Simulation summary

Compound & Case & Theory & Remark & Conduction band minimum below the vacuum level [eV] \\
\hline
CdP$_2$SnS$_6$ & isolated sheet & DFT-r2SCAN & - & 3.65 \\
Sb$_2$SeTe$_2$ & isolated sheet, biaxially strained in plane by +3.6% & DFT (LDA) & doubtful & 4.90 \\
germanium monosulfide & isolated sheet, biaxially strained in plane by +3% & DFT-PBEsol & - & 3.38 \\
Bi4SSe3Te2 & sheet & DFT-PBE & - & 4.88 \\
SnGeS4 & sheet & DFT-PBEsol & - & 5.54 \\
germanium telluride & isolated sheet & DFT-PBE & - & 3.37 \\
Ba$_3$ICl$_5$ & isolated sheet & HSE06@PBE & doubtful & 1.90 \\
vanadium pentoxide & isolated sheet, uniaxial Δa/a$_0$ = +3% at fixed transverse dimensions, with a the shortest lattice vector & DFT-PBE & - & 6.66 \\
antimony trisulfide & isolated sheet, biaxially strained in plane by +2% & r2SCAN+D4 & - & 4.79 \\
ordered InSe$_{0.5}$S$_{0.5}$ & isolated sheet & DFT-r2SCAN & doubtful & 4.42 \\
Zn2SeTe & sheet, on the lattice of Sn2SeTe & DFT-PBEsol & doubtful: a control may not isolate what it is meant to, or may not be quite as described & 4.11 \\
GeBi2Te4 & sheet, +3% biaxial strain in its plane & DFT-PBE & doubtful & 4.71 \\
ordered In$_{0.5}$Ga$_{0.5}$Se & isolated sheet & DFT-PBEsol & doubtful & 4.20 \\
boron nitride & isolated sheet & DFT-PBE & - & 1.15 \\
In$_2$Ga$_2$SSe$_3$ & isolated sheet, biaxially strained in plane by +2.4% & HSE06@PBE & doubtful & 4.51 \\
Ge$_2$Bi$_3$SbTe$_8$ & isolated sheet, biaxially strained in plane by +1.5% & DFT-PBEsol & - & 4.46 \\